First-principles data

## free-standing (0001) film of hexagonal La₂O₃, space group P-3m1, 6 cation layers thick, indexed on a 3.9 × 3.9 × 6.1 Å cell, 2×2 supercell, clean, 1 Al substituting for La per 53 Å² cell in the second cation layer
r²SCAN on r²SCAN+rVV10 geometries results
remark: the same calculation in r2SCAN+rVV10 missed its lab check
E_seg (referenced to the film center, negative if favorable): -0.191 eV per Al

## low-cristobalite SiO₂(101) (single-silanol coverage: 4.9 nm⁻²), band of the symmetric C-H stretch of CH3 bonded to C (mixed with the antisymmetric C-H stretch of CH3 bonded to N; one mode per cell) at the reacting site before the step O-Hf(NEtMe)(OH)2* + H2O → O-Hf(OH)3* + HNEtMe (earlier: Hf(NEtMe)4 binds at O-H and loses NEtMe as HNEtMe, then H2O replaces the grafted group's NEtMe with OH, releasing HNEtMe (twice)), 1.6 nm² per periodic cell
r²SCAN+rVV10 results
avg. bond length (stretching bonds): 1.093 Å
longitudinal interatomic force constant (Cartesian IFC) of the bond: 29.8 eV/Å²
proportion of the band due to the named motion: 56 %

## reaction SiH3N(CH3)2* → SiH2N(CH3)2* + H* on Si-terminated IrSi(011) (axes b < a < c) precovered with 3.8 N(CH3)2 per nm², slab cell with a surface area of 1.57 nm²
harmonic transition-state theory on optB88-vdW//rev-vdW-DF2 results
remark: the same calculation in rev-vdW-DF2 missed its lab check on clean surfaces' barriers; the layer rearranges into a higher form than its reference, and a lower one may exist; any barrier to entering the layer is left out; may be too fast, as any rise to the separated fragments isn't counted
log10 of the reactive uptake coefficient at 300 °C, excluding site blocking by the layer: -3.8

## GaF3(01-12) at its fivefold site, ligand transfer F* + SiCl(CH3)3 → Cl* + SiF(CH3)3, which hands Cl to a top Ga atom (originally bonded to 5 F), 2.01 nm² cell
RPBE//r²SCAN+rVV10 results
remark: not checked against measurements
ΔE_ads before reaction (negative if bound): 0.00 eV
reaction energy from the separated reactants to the adsorbed products, before desorption: -0.03 eV

## amorphous ternary oxide containing indium and gallium in a mole ratio of 3 to 1, O atom (bonded to 3 In and 1 Ga; 2.75 Å from the defect) at interstitial H (charge +1; as a hydroxyl; nearest metals In at 2.6 Å, Ga at 2.6 Å, Ga at 2.7 Å, In at 2.9 Å and In at 2.9 Å)
DFT (r2SCAN) results
remark: such values missed their lab check; a learned potential made the glass
oxygen-17 quadrupolar coupling C_Q: 2.86 MHz
EFG asymmetry parameter η: 0.75

## Ge(100)-(2×1), with one H on each dimer atom, reaction Ge-H* + SiH(NMe2)3 → Ge-NMe2* + SiH2(NMe2)2 (ligand's swap with surface hydrogen), 1.28 nm² cell
HSE06-D3(BJ)//r²SCAN+rVV10 results
remark: not checked against measurements; a lower path may exist
ΔE‡ (from the adsorbed state): 1.41 eV
E_TS relative to separated reactants: 0.69 eV
reverse barrier from the adsorbed products: 0.76 eV
overall reaction barrier, maximum energy rise from any state to a subsequent state, including product desorption: 1.41 eV

## amorphous ternary oxide containing indium and zinc in a mole ratio of 1 to 5, O atom (bonded to 4 Zn; 3.81 Å from the defect) at interstitial H (charge -1; as a hydroxyl; nearest metals Zn at 2.3 Å, Zn at 2.3 Å, Zn at 2.6 Å, In at 2.6 Å and In at 2.6 Å)
LAK on r²SCAN geometries results
remark: such values missed their lab check; a learned potential made the glass; metals trap two of the electrons, and in HSE06 such forms are almost never as stable as charge +1; the sign means little, as η is near 1
oxygen-17 quadrupolar coupling C_Q: -2.12 MHz

## O₂* → 2 O* on acac-precovered Rh(211) (1.7 acac/nm²), 1.78 nm² cell, acac: acetylacetonate
harmonic transition-state theory on optB88-vdW//rev-vdW-DF2 results
remark: the same calculation in rev-vdW-DF2 missed its lab check on clean surfaces' barriers; an adsorbed state may be short-lived
log₁₀ of the forward rate constant k_f (s⁻¹) at 200 °C: 11.5
log₁₀ of the forward rate constant k_f (s⁻¹) at 300 °C: 11.8
log₁₀ of the forward rate constant k_f (s⁻¹) at 400 °C: 12.0

## the reaction MoCl4* → MoCl3* + Cl* on Si-terminated Mo3Si(110) precovered with 14.8 H per nm², 1.35 nm² cell
rev-vdW-DF2 results
remark: the saddle has no imaginary mode on a rigid slab; the layer rearranges into a higher form than its reference, and a lower one may exist
d(Mo–Cl) at the transition state for the bond being cleaved: 3.47 Å
q_Bader(ads) at the TS: -1.37 e
ZPE(TS) − ZPE(reactant state): -0.02 eV

## hydroxylated w-ZnO(0001) with a bridging OH coverage of 5.6 nm⁻², surface Zn atom (bonded to 4 O; 1.3 Å below the adsorbate-free surface's top heavy atom; one of 3 alike) beside reacted AlEt3 (split into C4H10Al (on O) and C2H5 (on Zn)), adsorption density 0.92 nm⁻²
r²SCAN ΔSCF on r²SCAN+rVV10 geometries results
remark: its lab check passed, but had no case like this; the slab has an unscreened polarization field; the slab's own field lowers the top's lines by roughly 0.2 eV against the substrate's; its calibration, in a metal, may not carry over; other products may be lower
Zn 2p3/2 binding energy (referenced to the vacuum level of the adsorbate-free surface, calibrated to one measured line): 1024.45 eV

## otherwise bare GaN(101̄0), reaction N2H4(g) + CH3* → N2H3* + CH4(g) (exchange with a surface group; the molecule's H atom bonds to the surface group's C atom, and the rest of the molecule stays on the surface) at a surface Ga atom, neighbouring N site occupied by H, cell area 1.32 nm²
r²SCAN+rVV10 results
Bader charge of the reacting Ga atom at the transition state: 1.67 e
Bader charge of the reacting C atom at the transition state: -0.41 e
Bader charge of the reacting N atom at the transition state: -0.90 e
Bader charge of the reacting H atom at the transition state: 0.27 e

## rutile SnO₂ (space group P4₂/mnm, #136), Ga replacing Sn neighboring Ga replacing Sn, charge -1, spin 1/2, about Cs symmetry, nucleus: Sn with 6 O at 2.05 to 2.09 Å, 3.76 Å from the atom with the most spin
hybrid DFT (HSE06) results
remark: the isotropic part lacks core polarization
¹¹⁹Sn isotropic hyperfine parameter: 10.1 MHz
anisotropic ¹¹⁹Sn hyperfine coupling constant b (A∥ = a + 2b): -0.44 MHz